Simulation summary

Sr3MnN3 (space group P6_3/m), (0001) slab, t_film = 10.4 Å; vdW-DF; highest spin magnetic moment among all atomic sites 1.228 μB
tetragonal SnO, Mo_{Sn}, sublattice concentration 1/16; HSE12 (remark: doubtful: differences from other cells or methods may come from unequal k-meshes, smearings or other settings); highest spin magnetic moment among all atomic sites 2.199 μB
wolframite InNbO4, Ag_{In}, 25% Ag substitution; vdW-DF; highest spin magnetic moment among all atomic sites 0.696 μB
AgFeS2 (space group I-42d); r2SCAN meta-GGA; highest spin magnetic moment among all atomic sites 3.475 μB
Cs2MnCl4 (space group C2/m); r2SCAN meta-GGA; highest spin magnetic moment among all atomic sites 4.501 μB; vs lab value: Cs2MnCl4 (α (low-temperature, K2NiF4 type), I4/mmm): ordered moment 4.9 μB (for Mn, 4.2 K, neutron diffraction)
NaFeS2O8 (space group C2/m); r2SCAN meta-GGA (remark: not the ground state); highest spin magnetic moment among all atomic sites 4.089 μB
Na4NpO5 (space group I4/m); HISS; highest spin magnetic moment among all atomic sites 0.961 μB
tavorite LiFeSO4F; r²SCAN+rVV10; highest spin magnetic moment among all atomic sites 3.541 μB
Cr2Ti4TaNbN8 (space group C2/m); HSE06 hybrid DFT; highest spin magnetic moment among all atomic sites 2.600 μB
Eu2CoS2Te2O14 (space group P-1); GGA-PBEsol; highest spin magnetic moment among all atomic sites 6.365 μB
γ-CuMoO4 (space group P-1), Li substituting for Cu (site 1 of 3), 1 in 6; HSE06 hybrid DFT (remark: doubtful); highest spin magnetic moment among all atomic sites 0.760 μB
CrPS4 (space group C2/m), nanosheet, 1L; r²SCAN+rVV10; highest spin magnetic moment among all atomic sites 2.994 μB
Ni2GeO4 (space group Fd-3m); MS-PBEl; highest spin magnetic moment among all atomic sites 1.661 μB; vs lab value: ordered moment 2.2 μB (cubic, for Ni, 4.2 K)
Ag2PbMnCl6 (space group R-3), (10-10) slab, t_film = 7.7 Å; GGA-PBEsol (remark: doubtful: the result may have an error that comes from the set-up or the analysis); highest spin magnetic moment among all atomic sites 4.322 μB
GdNbO4 (space group C2/c), (110) surface, 14.4 Å film; GGA-PBEsol; highest spin magnetic moment among all atomic sites 6.876 μB
GdCuO3 (space group Pnma), (100) slab, t_film = 6.2 Å; HISS; highest spin magnetic moment among all atomic sites 6.927 μB
KMnF3, slab cut parallel to the (100) plane, ~9 Å thick, outermost F replaced by H; GGA-PBEsol; highest spin magnetic moment among all atomic sites 4.335 μB
M-type GdTaO4; r2SCAN meta-GGA; highest spin magnetic moment among all atomic sites 6.931 μB
Ba2VO4 (space group P2_1/c); r2SCAN meta-GGA; highest spin magnetic moment among all atomic sites 0.725 μB
Li2ReBr6 (space group P-31m), nanosheet, 2 ML; r2SCAN meta-GGA (remark: not the ground state); highest spin magnetic moment among all atomic sites 2.205 μB
NaFeAlH6 (space group P312), O_{i} (q = 0), 72-atom host supercell; r2SCAN meta-GGA (remark: doubtful: the cell's symmetry or starting geometry may have kept it from a lower structure); highest spin magnetic moment among all atomic sites 0.295 μB
HfVO4 (space group P2_1/c); r2SCAN meta-GGA; highest spin magnetic moment among all atomic sites 0.850 μB
K2NiO2 (space group I4/mmm), (110) slab, t_film = 11.1 Å; HISS; highest spin magnetic moment among all atomic sites 1.516 μB
Y2V2O7 (space group C2/m), (110) slab, t_film = 10.7 Å; GGA-PBEsol; highest spin magnetic moment among all atomic sites 1.084 μB
α-PbO2-type SnO2 (space group Pbcn), Ru substituting for Sn, 1 in 8; AM05 (remark: doubtful: differences from other cells or methods may come from unequal k-meshes, smearings or other settings); highest spin magnetic moment among all atomic sites 1.417 μB
Hf3V2Se9Te (space group P3m1); HSE06+D3(BJ); highest spin magnetic moment among all atomic sites 1.784 μB
Fe2Ga2S5 (space group P-3m1), nanosheet, 1L; r2SCAN meta-GGA (remark: not the ground state); highest spin magnetic moment among all atomic sites 3.565 μB
Rb2MnHgCl6 (space group Fm-3m), (100) slab, t_film = 7.2 Å; DFT-LDA (remark: not the ground state; doubtful: the run may have ended in a false, metastable or unconverged electronic or spin state); highest spin magnetic moment among all atomic sites 2.943 μB
Mn2SbVO6 (space group P21/c); HSE06 hybrid DFT (remark: not the ground state); highest spin magnetic moment among all atomic sites 4.408 μB
chalcopyrite AgAlS2, Re_{Ag}, sublattice concentration 1/8; r2SCAN meta-GGA (remark: doubtful: differences from other cells or methods may come from unequal k-meshes, smearings or other settings); highest spin magnetic moment among all atomic sites 1.075 μB
SrRuAlO6 (space group P312); r2SCAN meta-GGA; highest spin magnetic moment among all atomic sites 0.616 μB
Co4PtNi8 (space group C2/m), (100) slab, t_film = 3.9 Å; HSE12s (remark: doubtful: the cells may be in different spin or electronic states, so their differences needn't come from the stated change); highest spin magnetic moment among all atomic sites 2.650 μB